First-principles data

According to MACE-MPA-0+D3(BJ) (machine-learned potential), Ga4In2TeS3Se2 (Cm, #8) has a modulus of rigidity (Hill average) of 12.14 GPa, a polycrystalline Young's modulus (Hill) of 31.72 GPa, a highest Gamma-point phonon wavenumber of the calculated cell of 320.1 1/cm, a mixing energy relative to InGa2Te2Se and InGa2S2Se in the Cm structure of 1.422 meV atom⁻¹ and a Voigt-Reuss-Hill Poisson ratio ν_VRH of 0.306. At the PET-OMAD-S (machine-learned potential) level, ordered In0.25Ga0.5Al0.25As (I-4, #82) (remark: without LO-TO splitting) shows a highest phonon wavenumber at q = 0 (without LO–TO splitting) of 331 1/cm. At the r²SCAN+D4 level, In2TeS (Pmn21) (+2% uniaxial strain along [001], other dimensions held) shows a mean electronic dielectric constant ε∞ of 9.776 and a long-wavelength refractive index n∞ averaged over polarisation directions of 3.127. According to DFT (PBEsol), Co5Rh (P4/mmm, #123) has a theoretical electronic band gap of 0.00 eV. According to DFT (r2SCAN), CuLaAs2 (R-3m, #166) has an orientationally averaged unscreened plasma frequency of 4.709 eV, an intraband plasma frequency ωp (E ∥ ab) of 5.324 eV, a free-carrier plasma energy in the c direction of 3.137 eV, an orientation-averaged ρλ product of 14.80 10⁻¹⁶ Ω m², a basal-plane resistivity scaling figure of merit (ρ0λ) of 11.80 10⁻¹⁶ Ω m² and a (ρλ)_c of 30.02 10⁻¹⁶ Ω m². At the HSE06+D3 level, H5NCl2 (Imm2, #44) (under 8 GPa) shows a theoretical minimum direct energy gap of 7.759 eV. According to HISS, ZnPt2Sc (I4/mmm, #139) (-2.25% uniaxial deformation along [100]) has a cell volume per atom of 15.5 A^3/atom. According to OFR2, AlRhWNb (P4mm, #99) has a ΔHf of -0.27 eV per atom. At the DFT-LDA level, Sn3HfS3Se5 (P3m1, #156) shows a ΔHf of -0.67 eV per atom. According to MS1, FrRb2TaO4 (I-42m) has a ΔHf of -2.28 eV per atom. At the vdW-DF level, PtRbO6I (P312, #149) (+0.8% (11-20) biaxial strain) shows a strain energy of 0.571 meV atom⁻¹ and an avg. in-plane stress (+ = tension) of 0.631 GPa. According to PET-OMAD-S (machine-learned potential), Ga6N2Sb3As (P1, #1) has a cell volume per atom of 20.5 A^3/atom.